## Pb2ZrO6 (lead zirconium oxide) (space group P-3m1, no. 164)
r2SCAN results
effective mass of electrons: 0.20 m_e